{"compound": "Sn2Pd", "space_group": "Fm-3m", "method": "DFT (r2SCAN)", "filled d-band upper edge position [eV]": -2.33}
{"compound": "Sn4Pt", "space_group": "Ccce", "method": "DFT (r2SCAN)", "filled d-band upper edge position [eV]": -2.40}